HSE06, Reuss's bound, as under hydrostatic pressure predicts that terbium phosphate (space group I41/amd, tetragonal) has a bulk modulus of 141 GPa. DFT-LDA predicts that Be4Si2O7(OH)2 (space group Cmc21, orthorhombic) has a bulk modulus of 71 GPa. Measurements on Be4Si2O7(OH)2 (Cmc21) find a bulk modulus of 70 GPa (bertrandite, single crystal, isothermal, static compression). GGA-PBEsol predicts that Cr3Si (space group Pm-3n) has a bulk modulus of 268 GPa. BEEF-vdW predicts that CsCl-type TmCd (space group Pm-3m, cubic) has a bulk modulus of 59 GPa.